DFT results

compound & case & functional & remark & result \\
\hline
monoclinic HfO$_{2}$(001) with 7.6 bridging OH nm⁻² & etch step *Hf + *OH + HF(g) + NH3(g) → *Hf-F + H2O(g) + NH3(g) (HF turning OH into H2O, with NH3 as the proton's relay), 1.06 nm^2 surface supercell & r2SCAN+rVV10 & not checked against measurements; a barrierless path may exist; a better way to the gas may need less; a higher saddle may lie on the way; the saddle covers only a later part of the step & effective barrier including desorption, defined as the largest rise from any state to a later state 2.54 eV \\
fluorinated α-Al2O3(0001), with 15.3 F per nm² & ligand transfer F* + TaCl5 → Cl* + TaFCl4, which hands Cl to a top Al atom (originally bonded to 3 O and 3 F), 1.37 nm² cell & RPBE//r2SCAN+rVV10 & r2SCAN+rVV10 missed its lab check on barriers; a lower path may exist; a surface atom is also pulled from its site; the product has a lower form & effective barrier including desorption, defined as the largest rise from any state to a later state 2.54 eV \\
LaF3(0001) & ligand transfer F* + SiHCl3 → Cl* + SiHFCl2, which hands Cl to a top La atom (originally bonded to 9 F), 1.33 nm² cell & HSE06-D3(BJ)//r2SCAN+rVV10 & r2SCAN+rVV10 missed its lab check on barriers; a higher saddle may lie on the way; a more strongly bound state lies off this path; other bonds change too & effective barrier including desorption, defined as the largest rise from any state to a later state 0.55 eV \\
inward diffusion of H at the Ru(10-10) surface & the most weakly bound atom of an adsorbed layer of 14.4 H atoms/nm² (10 per cell), with the others left on the surface, from its most stable site up to 2.15 Å deep to that 2.15 to 4.3 Å deep & rev-vdW-DF2 & not checked against measurements & overall classical barrier height (ZPE excluded) 0.69 eV; change in the energy barrier on including zero-point energy 0.06 eV; attempt frequency at 300 °C 8.7e+12 s⁻¹ \\